Simulation summary

Task: estimate the HSE06 result for neutral antisite magnesium on the lithium sublattice in LiMgPtSb (F-43m, No. 216) (32-atom cell, from the pure elements) (remark: doubtful: it includes the strain energy of another functional's geometry).
Answer: energy of formation 1.91 eV

Q: What does HSE06 give for a neutral copper-site vacancy in CuHfPd (P4/nmm, No. 129) (24-atom cell, from the pure elements) (remark: doubtful: it includes the strain energy of another functional's geometry)?
A: The energy of formation is 1.49 eV.

Task: estimate the r²SCAN result for a neutral sulfur-site vacancy (site 1 of 8) in NbS8SnW2 (P3m1, No. 156) (36-atom cell, from the pure elements) (remark: doubtful: it includes the strain energy of another functional's geometry).
Answer: energy of formation 3.78 eV

Task: estimate the r²SCAN+rVV10 result for neutral antisite phosphorus on the indium sublattice (site 1 of 4) in ordered In0.5Ga0.5P (R3m, No. 160) (48-atom cell, from the pure elements) (remark: doubtful: it includes the strain energy of another functional's geometry).
Answer: energy of formation 2.46 eV